{"formula": "a-In–Ga–Zn–O with cation ratio In:Ga:Zn = 1:3:2", "case": "Ga atom (bonded to 4 O; 2.89 Å from the defect) at an O vacancy (charge 0; the missing O was bonded to 2 In and 1 Ga; nearest metals In at 1.3 Å, In at 1.8 Å, Ga at 2.9 Å, Zn at 3.3 Å and Zn at 3.5 Å)", "xc": "LAK on r2SCAN geometries", "remark": "such values missed their lab check; a learned potential made the glass", "C_Q (e²qQ/h) of ⁷¹Ga [MHz]": 26.2}
{"formula": "solid Ni(C11H17O2)2 (C11H17O2 has SMILES C=CCCCCC(C(C)=O)=C(C)[O-])", "case": "molecular crystal, sp. gr. P2/c, Z(primitive) = 2", "xc": "r2SCAN+rVV10//rev-vdW-DF2", "remark": "the same calculation in rev-vdW-DF2 missed its lab check on differences between like compounds", "energy of sublimation in the static-lattice approximation [kJ/mol]": 206.2, "latent heat of sublimation at 298 K, estimated by subtracting 2RT from the static energy [kJ/mol]": 201.3}
{"formula": "Si(100)-(2×1), with one H on each dimer atom", "case": "reaction Si-H* + Al(OiPr)3 → Si-Al(OiPr)2* + iPrOH (ligand exchange on a hydrogen-ended surface), 1.18 nm² cell", "xc": "r2SCAN+rVV10", "remark": "not checked against measurements", "maximum rise in energy from any state to a later one on the full reaction and desorption profile [eV]": 1.37}
{"formula": "a-In–Ga–Zn–O with cation ratio In:Ga:Zn = 1:4:1", "case": "Ga atom (neighbours O at 1.94, 1.95, 1.99, 2.13 and 2.14 Å; H at 1.66 Å; nearest metal Zn at 2.63 Å; 1.66 Å from the defect) at an O vacancy holding two H (charge 0; as two H on metals; the missing O was bonded to 3 Ga and 1 Zn; nearest metals Ga at 1.7 Å, Ga at 2.0 Å, Ga at 2.4 Å, Zn at 2.7 Å and Ga at 3.5 Å)", "xc": "r²SCAN", "remark": "such values missed their lab check; a learned potential made the glass", "C_Q (e²qQ/h) of ⁷¹Ga [MHz]": -18.3, "quadrupolar asymmetry parameter ηQ": 0.46}
{"formula": "aqueous conversion of [Fe(C5H7O2)2(H2O)2]⁺ (octahedral, sextet, ligand bound by 4 carbonyl O) to [Fe(C5H7O2)2(H2O)]⁺ (trigonal bipyramidal, sextet, ligand bound by 4 carbonyl O)", "case": "balanced by liquid water; ligand, in any protonation state: acetylacetonate", "xc": "PBE0-D3(BJ)/SMD//B3LYP-D4 with no outer waters", "remark": "not checked against measurements", "ΔG° at 25 °C [kJ/mol]": 18.8}
{"formula": "product complex of the gas-phase ligand exchange Pt(CH3)2(cod) + AlH(CH3)2 → PtH(CH3)(cod) + Al(CH3)3", "case": "singlet; cod: 1,5-cyclooctadiene", "xc": "ωB97X-D3(BJ)", "aluminum–carbon distance for the bond that the reaction forms [Å]": 1.98, "MBO of the Al–C bond that forms in the reaction": 1.01}
{"formula": "disilicon dinitride oxide (Si2N2O)", "sg": "Cmc2_1", "case": "substitutional fluorine on the oxygen site paired with substitutional boron on the silicon site, charge -1, spin 1/2, about C1 symmetry, nucleus: Si with 1 F at 1.69 Å and 3 N at 1.79 to 1.91 Å, with the most spin", "xc": "DD-PBE0 on HSE06 geometries", "remark": "this charge is never the stable one; the isotropic part lacks core polarization", "²⁹Si Fermi contact term [MHz]": -1027, "²⁹Si anisotropic hyperfine parameter b (with A∥ = a + 2b) [MHz]": -45.4}
{"formula": "a-InGaO (In:Ga = 1:5)", "case": "O atom (bonded to 3 Ga at 1.85 to 1.93 Å) (the lower in coupling of 2 such), defect-free quenched configuration #8", "xc": "LAK on r2SCAN geometries", "remark": "such values missed their lab check; a learned potential made the glass", "¹⁷O quadrupole coupling constant (C_Q) [MHz]": 5.02}
{"formula": "clean rhodium (111) surface", "case": "ordered monolayer of the carboxylic acid C12H25NO2 (R-COOH → RCOO* + ½ H2, R = 11-aminoundecyl), coverage 5.36 molecules nm⁻², 1 per surface cell", "xc": "optB88-vdW on rev-vdW-DF2 geometries", "remark": "not checked against measurements; noisy by about 0.05 eV", "WF of the uncoated surface [eV]": 5.47}
{"formula": "SiH3N(CH3)2 adsorbed on Si-terminated NbSi2(10-12) precovered with 5.2 I per nm²", "case": "1.53 nm² cell", "xc": "rev-vdW-DF2", "remark": "an adsorbed state may be short-lived", "nearest surface Si distance from adsorbate N [Å]": 2.01, "r_max(C–N), adsorbate-internal bonds [Å]": 1.50, "d(N–Si) in the adsorbate [Å]": 1.86, "r_max(Si–H), adsorbate-internal bonds [Å]": 1.49}
{"formula": "a-In–Ga–Zn–O with cation ratio In:Ga:Zn = 2:3:1", "case": "O atom (bonded to 1 In, 1 Ga and 1 Zn; 3.68 Å from the defect) at interstitial H (charge -1; as a hydroxyl; nearest metals Ga at 2.6 Å, Ga at 2.6 Å, Ga at 2.8 Å, Ga at 3.4 Å and Zn at 3.4 Å)", "xc": "LAK on r2SCAN geometries", "remark": "such values missed their lab check; a learned potential made the glass; it may ionize in a larger cell; metals trap two of the electrons, and in HSE06 such forms are almost never as stable as charge +1", "¹⁷O quadrupole coupling constant (C_Q) [MHz]": 4.11}
{"formula": "H-terminated InN(0001)", "case": "reaction NH2(g) + H* → NH3(g) (abstraction by a radical) at a surface In atom, three out of four top-layer atoms carry H, 1.30 nm² simulation cell", "xc": "HSE06-D3(BJ)//r2SCAN+rVV10", "remark": "r2SCAN+rVV10 missed its lab check on barriers; its electronic state is in doubt; no saddle was found", "maximum uphill energy along the full pathway through desorption, from any state to any later one [eV]": 1.52}